VMnP (Pnma) by Meep, on r2SCAN => WGP ER (λ = 193 nm) 24.6 dB, 193 nm transmittance as a wire-grid polarizer 30 %
orthorhombic Ba7Sn3O2 (Cmmm, #65) by Meep, on r2SCAN => WGP ER (λ = 193 nm) 4.3 dB, 193 nm transmittance as a wire-grid polarizer 17 %
trigonal Bi4InTe7 (P-3m1, #164) by Meep, on r2SCAN+rVV10 => WGP ER (λ = 193 nm) 11.4 dB, 193 nm transmittance as a wire-grid polarizer 24 %
tetragonal Tl2CuBr4 (P4/mmm, #123) by Meep, on r2SCAN with the gap of HSE06 => WGP ER (λ = 193 nm) 35.4 dB, 193 nm transmittance as a wire-grid polarizer 26 %
tetragonal HgSn2Bi2 (I4/mmm, #139) by Meep, on r2SCAN+rVV10 => WGP ER (λ = 193 nm) 3.6 dB, 193 nm transmittance as a wire-grid polarizer 27 %
orthorhombic Ti6MoCo5 (Immm, #71), gap: HSE06, wavelength: 193, period: 100, width: 30, height: 150 by Meep, on r2SCAN => WGP ER (λ = 193 nm) 12.1 dB, 193 nm transmittance as a wire-grid polarizer 30 %
tetragonal LaGa2Al2 (I4/mmm, #139) by Meep, on r2SCAN => WGP ER (λ = 193 nm) 9.5 dB, 193 nm transmittance as a wire-grid polarizer 29 %
PbSb4S7 (P-3m1) by Meep, on r2SCAN with the gap of HSE06 => WGP ER (λ = 193 nm) 12.4 dB, 193 nm transmittance as a wire-grid polarizer 26 %
1T-SiTe2 (P-3m1) by Meep, on r2SCAN+D4 => WGP ER (λ = 193 nm) 16.6 dB, 193 nm transmittance as a wire-grid polarizer 30 %
monoclinic Pr2MgFeO6 (C2/m, #12) by Meep, on r2SCAN with the gap of HSE06 => WGP ER (λ = 193 nm) 17.9 dB, 193 nm transmittance as a wire-grid polarizer 40 %
hexagonal Ti4AgCdC2 (P-6m2, #187) by Meep, on r2SCAN => WGP ER (λ = 193 nm) 19.6 dB, 193 nm transmittance as a wire-grid polarizer 31 %
La2Y2As3S (Cmmm) by Meep, on r2SCAN => WGP ER (λ = 193 nm) 25.5 dB, 193 nm transmittance as a wire-grid polarizer 29 %